Simulation summary

the gas-phase dissociation RuF5⁻ → RuF4 + F⁻ / ωB97M-V//ωB97X-D3(BJ) (remark: not checked against measurements; a ground state's spin is unsure) / dissociation energy (T = 0 K): 3.95 eV
gas-phase dissociation InMe(Me-amd)⁺ → In(Me-amd)⁺ + CH3, Me-amd: N,N'-dimethylacetamidinato / ωB97M-V//ωB97X-D3(BJ) (remark: not checked against measurements) / dissociation energy (T = 0 K): 2.57 eV
gas-phase dissociation TiF(NMe2)⁺ → Ti(NMe2)⁺ + F / ωB97M-V//ωB97X-D3(BJ) (remark: not checked against measurements) / dissociation energy (T = 0 K): 5.82 eV
the gas-phase dissociation HOI⁺ → IO⁺ + H / ωB97M-V//ωB97X-D3(BJ) (remark: not checked against measurements) / dissociation energy (T = 0 K): 4.29 eV
the gas-phase dissociation SbH2(SiMe3)⁻ → SbH2⁻ + SiMe3 / ωB97M-V//ωB97X-D3(BJ) (remark: not checked against measurements; the ion is at best metastable) / dissociation energy (T = 0 K): 0.83 eV
gas-phase dissociation TeH(NEtMe)⁺ → TeH⁺ + NEtMe / ωB97M-V//ωB97X-D3(BJ) (remark: not checked against measurements; the ion is at best metastable) / dissociation energy (T = 0 K): 3.25 eV
gas-phase dissociation MgCl(SMe)⁻ → Mg(SMe)⁻ + Cl / ωB97M-V//ωB97X-D3(BJ) (remark: not checked against measurements) / dissociation energy (T = 0 K): 4.28 eV
gas-phase dissociation SbMe2(NCO)⁻ → SbMe2⁻ + NCO / ωB97M-V//ωB97X-D3(BJ) (remark: not checked against measurements) / dissociation energy (T = 0 K): 3.19 eV
bond cleavage in isolated Nb(OH)4⁻ giving Nb(OH)3⁻ + OH / ωB97M-V//ωB97X-D3(BJ) (remark: not checked against measurements) / dissociation energy (T = 0 K): 4.58 eV
the gas-phase dissociation SiCl2Br⁺ → SiClBr⁺ + Cl / ωB97M-V//ωB97X-D3(BJ) (remark: not checked against measurements) / dissociation energy (T = 0 K): 4.50 eV
reaction BCl$_2$(O$_2$CH)⁺(g) → BCl(O$_2$CH)⁺(g) + Cl(g) / ωB97M-V//ωB97X-D3(BJ) (remark: not checked against measurements) / dissociation energy (T = 0 K): 1.31 eV
SiH$_3$CHCH$_2$SiH$_3$ + H⁺ dissociation channel of isolated (CH$_2$SiH$_3$)$_2$⁺, parent molecule: 1,4-disilabutane / ωB97M-V//ωB97X-D3(BJ) (remark: not checked against measurements) / dissociation energy (T = 0 K): 8.36 eV
gas-phase dissociation GeHEt⁺ → GeH + C2H5⁺ / ωB97M-V//ωB97X-D3(BJ) (remark: not checked against measurements) / dissociation energy (T = 0 K): 2.35 eV
gas-phase dissociation HMe-amd⁺ → CH3NHC(CH3)NCH2 + H⁺, parent molecule: N,N'-dimethylacetamidine / ωB97M-V//ωB97X-D3(BJ) (remark: not checked against measurements) / dissociation energy (T = 0 K): 9.27 eV
the gas-phase dissociation CuI⁺ → Cu + I⁺ / ωB97M-V//ωB97X-D3(BJ) (remark: not checked against measurements; includes a large, rough spin-orbit shift) / dissociation energy (T = 0 K): 4.36 eV
C$_2$H + H⁺ dissociation channel of isolated C$_2$H$_2$⁺, parent molecule: acetylene / ωB97M-V//ωB97X-D3(BJ) (remark: not checked against measurements) / dissociation energy (T = 0 K): 8.11 eV
gas-phase dissociation B(allyl)Cl2⁻ → B(allyl)Cl⁻ + Cl / ωB97M-V//ωB97X-D3(BJ) (remark: not checked against measurements) / dissociation energy (T = 0 K): 3.34 eV
gas-phase dissociation Ir(iPr-amd)⁺ → Ir⁺ + iPr-amd, iPr-amd: N,N'-diisopropylacetamidinato / ωB97M-V//ωB97X-D3(BJ) (remark: not checked against measurements; a ground state's spin is unsure) / dissociation energy (T = 0 K): 6.13 eV
gas-phase dissociation HfMeF3⁻ → HfF3 + CH3⁻ / ωB97M-V//ωB97X-D3(BJ) (remark: not checked against measurements) / dissociation energy (T = 0 K): 3.52 eV
gas-phase dissociation tBu-dad⁻ → (CH3)3CNCHCHN⁻ + tBu, parent molecule: 1,4-di-tert-butyl-1,4-diazabutadiene / ωB97M-V//ωB97X-D3(BJ) (remark: not checked against measurements) / dissociation energy (T = 0 K): 2.34 eV
the gas-phase dissociation Ru(Me-amd)(CO)⁺ → Ru(CO) + Me-amd⁺ (rearranged), Me-amd: N,N'-dimethylacetamidinato / ωB97M-V//ωB97X-D3(BJ) (remark: not checked against measurements) / dissociation energy (T = 0 K): 5.15 eV
dissociation of CaF⁻ into Ca and F⁻ in the gas phase / ωB97M-V//ωB97X-D3(BJ) (remark: not checked against measurements) / dissociation energy (T = 0 K): 3.01 eV
the gas-phase dissociation Ru(CO)3(PMe3)⁻ → Ru(CO)3⁻ + PMe3 / ωB97M-V//ωB97X-D3(BJ) (remark: not checked against measurements) / dissociation energy (T = 0 K): 1.59 eV
CrCl⁺ → Cl⁺ + Cr (gas phase) / ωB97M-V//ωB97X-D3(BJ) (remark: not checked against measurements) / dissociation energy (T = 0 K): 8.71 eV
gas-phase dissociation GaMe2(dmp)⁺ → GaMe(dmp) + CH3⁺, dmp: 3-dimethylaminopropyl / ωB97M-V//ωB97X-D3(BJ) (remark: not checked against measurements) / dissociation energy (T = 0 K): 5.77 eV
the gas-phase dissociation V(NH2)4⁻ → V(NH2)3⁻ + NH2 / ωB97M-V//ωB97X-D3(BJ) (remark: not checked against measurements) / dissociation energy (T = 0 K): 3.40 eV
loss of F⁻ from gaseous C$_6$F$_6$⁻ to give C$_6$F$_5$, parent molecule: hexafluorobenzene / ωB97M-V//ωB97X-D3(BJ) (remark: not checked against measurements) / dissociation energy (T = 0 K): 2.40 eV
the gas-phase dissociation OsH2⁻ → OsH⁻ + H / ωB97M-V//ωB97X-D3(BJ) (remark: not checked against measurements; a ground state's spin is unsure) / dissociation energy (T = 0 K): 3.41 eV
gas-phase dissociation Sc(SiMe3)Cl2⁻ → ScCl2 + SiMe3⁻ / ωB97M-V//ωB97X-D3(BJ) (remark: not checked against measurements) / dissociation energy (T = 0 K): 3.10 eV
gas-phase dissociation CoCl2(PMe3)⁺ → CoCl(PMe3) + Cl⁺ / ωB97M-V//ωB97X-D3(BJ) (remark: not checked against measurements) / dissociation energy (T = 0 K): 8.36 eV
loss of I⁻ from gaseous GaCl$_2$I⁻ to give GaCl$_2$ / ωB97M-V//ωB97X-D3(BJ) (remark: not checked against measurements) / dissociation energy (T = 0 K): 1.90 eV
reaction GeH$_2$(NH$_3$)⁺(g) → GeH(NH$_3$)⁺(g) + H(g) / ωB97M-V//ωB97X-D3(BJ) (remark: not checked against measurements) / dissociation energy (T = 0 K): 1.91 eV